* Ta2As4O15 (P21), (100) surface: r2SCAN valence band maximum below the vacuum level 8.5 eV
* diaspore (AlO(OH)) (#62), (100) face: r²SCAN+rVV10 valence band maximum below the vacuum level 7.0 eV
* Zn4SeS3 (R3m), (11-20) surface: r2SCAN valence band maximum below the vacuum level 6.2 eV
* CuPt-ordered InGaP2 (R3m), (11-20) surface: r²SCAN+rVV10 valence band maximum below the vacuum level 5.4 eV
* CdZrF6(01-12) surface (#148): r²SCAN+rVV10 valence band maximum below the vacuum level 10.1 eV
* LiVO3 (R-3), (0001) surface: r2SCAN valence band maximum below the vacuum level 6.6 eV
* tetragonal spinel MgMn2O4(001) surface: r2SCAN valence band maximum below the vacuum level 4.8 eV
* K3CuS2(11-20) surface (#167): r2SCAN valence band maximum below the vacuum level 2.7 eV
* TiS3 (P21/m), (001) surface: r²SCAN+rVV10 valence band maximum below the vacuum level 5.6 eV
* BaNiO2(010) surface (#63), spin-restricted: r2SCAN valence band maximum below the vacuum level 1.4 eV
* AgMg2AlTe4(102) surface (#121): r²SCAN+rVV10 valence band maximum below the vacuum level 5.6 eV
* CsCu2VSe4(010) surface (#40): r²SCAN+rVV10 valence band maximum below the vacuum level 4.0 eV
* ZnBeTe2(112) surface (#115): r²SCAN+rVV10 valence band maximum below the vacuum level 5.5 eV
* Ba2Ag2Te3(10-1) surface (#12): r2SCAN valence band maximum below the vacuum level 4.3 eV
* chalcopyrite BeSnP2(100) surface: r2SCAN valence band maximum below the vacuum level 5.5 eV
* Pd2Se3 (Pmmn), (001) surface: r2SCAN valence band maximum below the vacuum level 5.0 eV